Simulation summary

formula	functional	remark	harmonic c_V at 100 K [kJ/(kg K)]	harmonic c_V at 150 K [kJ/(kg K)]	harmonic c_V at 200 K [kJ/(kg K)]	harmonic c_V at 250 K [kJ/(kg K)]	harmonic c_V at room temperature [kJ/(kg K)]	harmonic c_V at 400 K [kJ/(kg K)]
tantalum gallium titanium niobium oxide glass (Ta0.58Ga0.19Ti0.16Nb0.07O2.23)	r²SCAN+rVV10	a learned potential made the glass	0.149	0.221	0.277	0.320	0.352	0.395
amorphous Ga19Se81	r²SCAN+rVV10	a learned potential made the glass	0.227	0.269	0.290	0.301	0.307	0.314